crystal, functional, remark, work of separation [J/m²]
TaN (100) (Fm3̄m)/Ba₃P₄ (100) (Fdd2) interface, r2SCAN+rVV10, this method failed a lab check: work of separation, 1.01